Crystal, Symmetry, System, Method, Remark, Result
AlB2-type YbB2, -, "Ga at the B position (Ga_B), 1 in every 36 substituted", MS-PBEl, doubtful, density of states within about 0.4 eV of the Fermi level 0.321 states/eV per atom
NbCo2Pt, P4/mmm, -, BEEF-vdW, -, density of states within about 0.4 eV of the Fermi level 0.601 states/eV per atom; spin polarisation near the Fermi level -34.54 %; largest spin moment on one atom 0.562 μB
Ba2ScP2, "C2/c, monoclinic", "As at the P position (As_P), 1 in every 12 substituted", r2SCAN, -, density of states within about 0.4 eV of the Fermi level 0.596 states/eV per atom
Cr3As, "Pm-3n, cubic", "neutral interstitial C atom (C_i), 32-atom supercell", OFR2, -, density of states within about 0.4 eV of the Fermi level 0.918 states/eV per atom